First-principles data

α-Al2O3 (space group R-3c), Ca on Al's site next to interstitial H, charge +2, spin 1, about C1 symmetry, nucleus: O with 3 Al at 1.86 to 1.94 Å and 1 Ca at 2.15 Å, 2.15 Å from the atom with the most spin | r2SCAN on HSE06 geometries (remark: in a test radical the isotropic part was over 25% off the all-electron value) | isotropic ¹⁷O hyperfine constant A_iso: -39.2 MHz | anisotropic ¹⁷O hyperfine coupling constant b (A∥ = a + 2b): -31.4 MHz
amorphous Ta2O5 with 4.7 OH per nm², Ta atom (in C8H19N2Ta; bonded to 2 N, and to 2 O of the surface) of the adsorbed product of the step O-H* + O-Ta(NtBu)(NEt2)2* → (O)2Ta(NtBu)(NEt2)* + HNEt2 (earlier: Ta(NtBu)(NEt2)3 binds at O-H and loses NEt2 as HNEt2), coverage 0.79 per nm² | r2SCAN on r2SCAN+rVV10 geometries (remark: one small patch, and a learned potential made the glass; the surface is metastable, as it has a lower form; the product may have lower forms) | ground-state Bader charge of Ta: 2.50 e | Bader charge of Ta with the core hole (hole charge included): 2.34 e | Bader electron gain ΔN of the adsorbate in response to core ionization (overestimates the transferred charge): 0.39
amorphous In-Ga-Zn oxide (In:Ga:Zn = 2:1:2), Zn atom (bonded to 4 O; 2.67 Å from the defect) at an O vacancy holding two H (charge +2; as one H on metal and a hydroxyl; the missing O was bonded to 2 In and 1 Zn; nearest metals In at 1.8 Å, Zn at 2.5 Å, Zn at 2.7 Å, In at 2.8 Å and Zn at 3.2 Å) | LAK on r2SCAN geometries (remark: such values missed their lab check; a learned potential made the glass; the structure isn't a minimum in HSE06; includes a lasting rearrangement of the glass) | ⁶⁷Zn C_Q: -18.7 MHz
a-InGaZnO (In:Ga:Zn = 3:1:1), Zn atom (bonded to 4 O; to 5 O without the defect; 3.49 Å from the defect) at interstitial H (charge +1; as a hydroxyl; nearest metals In at 2.4 Å, Zn at 2.5 Å, Zn at 2.6 Å, In at 2.6 Å and In at 2.6 Å) | HSE06 on r2SCAN geometries (remark: such values missed their lab check; a learned potential made the glass) | ⁶⁷Zn C_Q: 18.5 MHz
C2H6* on Ir(100) | optB88-vdW//rev-vdW-DF2 (remark: the same calculation in rev-vdW-DF2 missed its lab check) | chemisorption or physisorption energy (negative if bound): -0.35 eV | formation energy (reference species: CH4(g), H2(g)): 0.36 eV
m-HfO2(001) on a-SiO2, Hf atom (bonded to 6 O at 2.04 to 2.31 Å; 2.0 Å from the defect's centre; 3.9 Å into the monoclinic HfO2 from the interface) at an O vacancy (charge -2; 2.5 Å into the monoclinic HfO2 from the interface) in a stack | PBEsol ΔSCF on HSE06 geometries (remark: atoms' shifts narrowly missed their lab check; one small model of the interface; the frozen core made Hf's shifts 21% too large in test molecules) | ΔE_B(Hf 4f) relative to the same atom in the defect-free system: -1.97 eV | initial-state part of the defect-induced Hf 4f BE shift (same atom, with vs. without the defect): -1.28 eV | contribution of final-state screening to the hafnium 4f XPS shift compared with the same atom without the defect: -0.69 eV
reaction 5 Ti(CH3)Cl3(g) + 18 SiH3N(CH3)2(g) → Ti5Si3(s) + 18 CH3NCH2(g) + 15 SiH3Cl(g) + 11 H2(g) + 5 CH4(g) | RPBE//rev-vdW-DF2 (remark: this method missed its lab check, putting depositions too far uphill) | ΔE_elec of reaction: 19.22 eV | thermodynamic driving force as ΔG of reaction at 200 °C, each gas at 1 bar: 0.34 eV | thermodynamic driving force as ΔG of reaction at 300 °C, each gas at 1 bar: -2.97 eV | thermodynamic driving force as ΔG of reaction at 400 °C, each gas at 1 bar: -6.29 eV
ferroelectric orthorhombic hafnium(IV) oxide, Al_Hf-Ti_Hf pair, charge 0, spin 1/2, about C1 symmetry, nucleus: Hf with 7 O at 2.02 to 2.26 Å, 2.23 Å from the atom with the most spin | DD-PBE0 on HSE06 geometries (remark: a lower, rearranged state exists; the electron may be partly the host's own) | N↑ − N↓ in the atom's Voronoi cell: -0.007 electrons
the reaction Ru(Me-amd)2(CO)2* → Ru(Me-amd)2(CO)* + CO* on Ru(0001) precovered with 15.7 Zn per nm², 1.59 nm² cell, Me-amd: N,N'-dimethylacetamidinate | harmonic transition-state theory on rev-vdW-DF2 (remark: this method missed its lab check on clean surfaces' barriers; may be too fast, as any rise to the separated fragments isn't counted) | log10(k_1/s⁻¹), forward step, T = 200 °C: -2.4 | log10(k_1/s⁻¹), forward step, T = 300 °C: -0.2 | log10(k_1/s⁻¹), forward step, T = 400 °C: 1.3 | log10 γ at 300 °C, γ = reaction probability per gas-surface collision: -14.3
interstitial-type O defect near the boundary of non-crystalline Al2O3 on non-crystalline InGaZn4O7, 0.7 Å into the amorphous Al2O3 from interface 1, bonded to 1 Al + 3 Zn at charge +1, bonded to 1 Al + 1 Ga + 1 Zn at charge -2 | HISS (remark: one site in one model; the defect moves or rebonds away from this site; not converged with the cell's size; the same calculation in HSE06 missed its lab check) | spacing of the (q/q−1) and (q+1/q) charge transition levels, U_eff = ε(q/q−1) − ε(q+1/q), at q = -1: -0.71 eV
Q³ α-cristobalite SiO2(101) surface (4.9 SiOH nm⁻²), band of the O-H stretch of OH bonded to Hf and Ti (one mode per cell) at the reacting site after the step Hf-O-H* + TiCl4 → Hf-O-TiCl3* + HCl (earlier: HfCl4 binds at O-H and loses Cl as HCl, then H2O replaces the grafted group's Cl with OH, releasing HCl (three times)), cell area 1.6 nm² | r2SCAN+rVV10 (remark: not checked against measurements; the product may have lower forms) | out-of-plane IR intensity per cell: 6.4 km/mol
H-terminated Si(110) (one H per surface Si atom), etch step (*Si)SiH3 + *Si-H → *Si-*Si + SiH4(g) (SiH4 leaving, with a neighbour's H; once the site has reacted with 2 H2), 1.25 nm² surface cell | HSE06-D3(BJ)//r2SCAN+rVV10 (remark: r2SCAN+rVV10 missed its lab check on desorption; may include the relief of strain in an etched pit) | reaction energy E_rxn with the separated products as the final state: 0.43 eV | desorption energy of the gas-phase product: 0.32 eV
Al diffusion along the Σ13 (510)[001] symmetric tilt grain boundary in bcc Mo | PBEsol (remark: the same calculation in r2SCAN missed its lab check) | activation energy for diffusion along [001] (including any defect formation energy): 2.60 eV | activation energy for diffusion along [1-50] (including any defect formation energy): 4.33 eV
gaseous Hf(NiPr2)(OMe)3⁻, doublet, anion of: (diisopropylamido)trimethoxohafnium | ωB97X-D3(BJ) (remark: the ion is at best metastable) | lowest Hirshfeld spin density on a single methoxy group: 0.02 | highest sum of Hirshfeld atomic spin populations over one methoxido ligand: 0.11
sinoite (disilicon dinitride oxide), Si-site vanadium, charge -2, spin 3/2, about C1 symmetry, nucleus: O with 1 Si at 1.57 Å and 1 V at 1.92 Å, 1.92 Å from the atom with the most spin | HSE06 | isotropic ¹⁷O hyperfine constant A_iso: 3.46 MHz | anisotropic ¹⁷O hyperfine coupling constant b (A∥ = a + 2b): -1.22 MHz | electric quadrupole interaction constant eQV_zz/h of O-17: -2.64 MHz | EFG asymmetry (V_xx − V_yy)/V_zz: 0.39 | N↑ − N↓ in the atom's Voronoi cell: 0.054 electrons | l = 0 projected spin population in the atom's PAW sphere: -0.001 electrons
reaction Rh(CH2CHCH2)(CO)2* → Rh(CH2CHCH)(CO)2* + H* on Si-terminated MnP-type RhSi(011) (axes b < a < c) precovered with 3.8 N(CH3)2 per nm², surface cell area 1.58 nm² | harmonic transition-state theory on optB88-vdW//rev-vdW-DF2 (remark: the same calculation in rev-vdW-DF2 missed its lab check on clean surfaces' barriers; may be too fast, as any rise to the separated fragments isn't counted) | log10(k_1/s⁻¹), forward step, T = 200 °C: -4.2 | log10(k_1/s⁻¹), forward step, T = 300 °C: -1.0 | log10(k_1/s⁻¹), forward step, T = 400 °C: 1.2 | log10 γ (reaction probability per gas-phase collision with the surface, no blocking by the layer, 300 °C): -3.5